Simulation summary

* InGaZnO$_4$ quenched into the amorphous state at 270 K ps⁻¹, O atom (of a hydroxyl; neighbours In at 2.12 Å (which has 5 O), Zn at 2.17 Å (5 O), In at 2.37 Å (6 O); H at 0.973 Å; 0.97 Å from the defect) at interstitial H (charge +1; as a hydroxyl; nearest metals Ga at 2.6 Å, Zn at 2.7 Å, In at 2.7 Å, In at 3.0 Å and In at 3.0 Å), 1 eV broadening, energy scale calibrated to ZnO's measured peak: LAK with a full core hole on r2SCAN geometries (remark: such values missed their lab check; a learned potential made the glass; includes a lasting rearrangement of the glass) O K-edge absorption onset at a cross section of 0.25 Mb 533.13 eV, O K-edge absorption centroid position in the 528–548 eV window 539.37 eV, E$_{peak}$ (O K-edge XAS, peak 1 of 3) 535.9 eV, position of the 2nd of 3 oxygen K-edge absorption peaks 541.3 eV, E$_{peak}$ (O K-edge absorption, peak 3 of 3) 545.0 eV
* indium gallium oxide (amorphous, 1 In per 2 Ga), O atom (neighbours Ga at 1.83 Å (which has 4 O), Ga at 1.87 Å (5 O), In at 2.16 Å (6 O)), defect-free, quenched sample 5, 1 eV broadening, energy scale calibrated to ZnO's measured peak: r2SCAN with half a core hole (remark: such values missed their lab check; a learned potential made the glass) O K-edge absorption onset at a cross section of 0.25 Mb 532.84 eV, O K-edge absorption centroid position in the 528–548 eV window 539.01 eV, E$_{peak}$ (O K-edge XAS, peak 1 of 3) 535.4 eV, position of the 2nd of 3 oxygen K-edge absorption peaks 537.4 eV, E$_{peak}$ (O K-edge absorption, peak 3 of 3) 539.5 eV
* indium zinc oxide (amorphous, 5 In per 1 Zn), O atom (neighbours Zn at 1.90 Å (which has 4 O), In at 2.09 Å (6 O), In at 2.22 Å (6 O)), defect-free, quenched sample 6, 1 eV broadening, energy scale calibrated to ZnO's measured peak: r2SCAN with half a core hole (remark: such values missed their lab check; a learned potential made the glass) O K-edge absorption onset at a cross section of 0.25 Mb 530.97 eV, O K-edge absorption centroid position in the 528–548 eV window 538.21 eV, E$_{peak}$ (O K-edge XAS, peak 1 of 3) 533.0 eV, position of the 2nd of 3 oxygen K-edge absorption peaks 536.6 eV, E$_{peak}$ (O K-edge absorption, peak 3 of 3) 538.9 eV
* gallium zinc oxide (amorphous, 1 Ga per 1 Zn), mean spectrum of 8 random O atoms, defect-free, quenched sample 8, 1 eV broadening, energy scale calibrated to ZnO's measured peak: r2SCAN with a full core hole (remark: such values missed their lab check; a learned potential made the glass) O K-edge absorption onset at a cross section of 0.25 Mb 532.54 eV, O K-edge absorption centroid position in the 528–548 eV window 538.54 eV, energy of the absorption maximum in the single-peaked O K-edge spectrum 534.8 eV
* indium zinc oxide (amorphous, 1 In per 2 Zn), O atom (neighbours Zn at 1.99 Å (which has 4 O), Zn at 2.09 Å (4 O), In at 2.10 Å (5 O), In at 2.25 Å (6 O); 1.68 Å from the defect) at an O vacancy (charge +2; the missing O was bonded to 2 In and 2 Zn; nearest metals Zn at 1.9 Å, In at 1.9 Å, Zn at 2.0 Å, In at 2.5 Å and Zn at 3.0 Å), 1 eV broadening, energy scale calibrated to ZnO's measured peak: LAK with a full core hole on r2SCAN geometries (remark: such values missed their lab check; a learned potential made the glass) O K-edge absorption onset at a cross section of 0.25 Mb 531.38 eV, O K-edge absorption centroid position in the 528–548 eV window 538.47 eV, E$_{peak}$ (O K-edge XAS, peak 1 of 5) 532.7 eV, position of the 2nd of 5 oxygen K-edge absorption peaks 534.4 eV, E$_{peak}$ (O K-edge absorption, peak 3 of 5) 537.1 eV, O K-edge XANES peak energy (peak 4 of 5) 542.8 eV
* amorphous In-Ga-Zn oxide (In:Ga:Zn = 3:1:1), O atom (neighbours Ga at 1.88 Å (which has 3 O), In at 2.07 Å (5 O), In at 2.10 Å (6 O); 2.94 Å from the defect) at an O vacancy (charge 0; the missing O was bonded to 2 In, 1 Ga and 1 Zn; nearest metals Ga at 1.4 Å, In at 2.0 Å, In at 2.2 Å, Zn at 2.6 Å and Ga at 3.2 Å), 1 eV broadening, energy scale calibrated to ZnO's measured peak: r2SCAN with half a core hole (remark: such values missed their lab check; a learned potential made the glass; it may ionize in a larger cell) O K-edge absorption onset at a cross section of 0.25 Mb 531.18 eV, O K-edge absorption centroid position in the 528–548 eV window 538.83 eV, E$_{peak}$ (O K-edge XAS, peak 1 of 2) 532.8 eV, position of the 2nd of 2 oxygen K-edge absorption peaks 539.1 eV
* amorphous In-Ga oxide (In:Ga = 2:1), mean spectrum of 8 random O atoms, defect-free, quenched sample 3, 1 eV broadening, energy scale calibrated to ZnO's measured peak: LAK with a full core hole on r2SCAN geometries (remark: such values missed their lab check; a learned potential made the glass) O K-edge absorption onset at a cross section of 0.25 Mb 531.46 eV, O K-edge absorption centroid position in the 528–548 eV window 538.36 eV, E$_{peak}$ (O K-edge XAS, peak 1 of 2) 533.3 eV, position of the 2nd of 2 oxygen K-edge absorption peaks 538.8 eV
* amorphous phase of In-Ga-Zn-O with 1:1:2 cation stoichiometry, O atom (neighbours Ga at 1.78 Å (which has 4 O), In at 2.05 Å (5 O), Zn at 2.10 Å (5 O)), defect-free, quenched sample 5, 1 eV broadening, energy scale calibrated to ZnO's measured peak: r2SCAN with a full core hole (remark: such values missed their lab check; a learned potential made the glass) O K-edge absorption onset at a cross section of 0.25 Mb 531.38 eV, O K-edge absorption centroid position in the 528–548 eV window 538.68 eV, E$_{peak}$ (O K-edge XAS, peak 1 of 5) 533.3 eV, position of the 2nd of 5 oxygen K-edge absorption peaks 535.3 eV, E$_{peak}$ (O K-edge absorption, peak 3 of 5) 538.1 eV, O K-edge XANES peak energy (peak 4 of 5) 542.2 eV
* gallium zinc oxide (amorphous, 1 Ga per 5 Zn), O atom (neighbours Ga at 1.81 Å (which has 4 O), Zn at 1.99 Å (4 O), Zn at 2.00 Å (4 O), Zn at 2.20 Å (5 O)), defect-free, quenched sample 1, 1 eV broadening, energy scale calibrated to ZnO's measured peak: LAK with a full core hole on r2SCAN geometries (remark: such values missed their lab check; a learned potential made the glass) O K-edge absorption onset at a cross section of 0.25 Mb 532.35 eV, O K-edge absorption centroid position in the 528–548 eV window 538.58 eV, E$_{peak}$ (O K-edge XAS, peak 1 of 2) 535.5 eV, position of the 2nd of 2 oxygen K-edge absorption peaks 543.5 eV
* amorphous Ga-Zn oxide (Ga:Zn = 2:1), O atom (neighbours Ga at 1.82 Å (which has 4 O), Ga at 1.89 Å (5 O), Zn at 2.09 Å (4 O)), defect-free, quenched sample 3, 1 eV broadening, energy scale calibrated to ZnO's measured peak: r2SCAN with half a core hole (remark: such values missed their lab check; a learned potential made the glass) O K-edge absorption onset at a cross section of 0.25 Mb 532.21 eV, O K-edge absorption centroid position in the 528–548 eV window 539.38 eV, E$_{peak}$ (O K-edge XAS, peak 1 of 4) 534.5 eV, position of the 2nd of 4 oxygen K-edge absorption peaks 539.3 eV, E$_{peak}$ (O K-edge absorption, peak 3 of 4) 542.6 eV, O K-edge XANES peak energy (peak 4 of 4) 547.3 eV
* amorphous phase of In-Ga-Zn-O with 1:1:4 cation stoichiometry, O atom (neighbours Ga at 1.81 Å (which has 4 O), Zn at 1.95 Å (4 O), Zn at 1.95 Å (4 O)), defect-free, quenched sample 5, 1 eV broadening, energy scale calibrated to ZnO's measured peak: r2SCAN with a full core hole (remark: such values missed their lab check; a learned potential made the glass) O K-edge absorption onset at a cross section of 0.25 Mb 532.05 eV, O K-edge absorption centroid position in the 528–548 eV window 538.48 eV, E$_{peak}$ (O K-edge XAS, peak 1 of 3) 535.4 eV, position of the 2nd of 3 oxygen K-edge absorption peaks 539.8 eV, E$_{peak}$ (O K-edge absorption, peak 3 of 3) 542.4 eV
* amorphous phase of In-Ga-Zn-O with 1:2:1 cation stoichiometry, O atom (neighbours Ga at 1.85 Å (which has 4 O), Ga at 1.95 Å (4 O), Ga at 1.97 Å (4 O); 2.09 Å from the defect) at an O vacancy (charge +2; the missing O was bonded to 2 Ga and 1 Zn; nearest metals Ga at 1.9 Å, Zn at 2.3 Å, Ga at 2.6 Å, Zn at 3.2 Å and Zn at 3.2 Å), 1 eV broadening, energy scale calibrated to ZnO's measured peak: r2SCAN with half a core hole (remark: such values missed their lab check; a learned potential made the glass) O K-edge absorption onset at a cross section of 0.25 Mb 532.14 eV, O K-edge absorption centroid position in the 528–548 eV window 539.02 eV, E$_{peak}$ (O K-edge XAS, peak 1 of 4) 534.8 eV, position of the 2nd of 4 oxygen K-edge absorption peaks 537.2 eV, E$_{peak}$ (O K-edge absorption, peak 3 of 4) 539.1 eV, O K-edge XANES peak energy (peak 4 of 4) 544.6 eV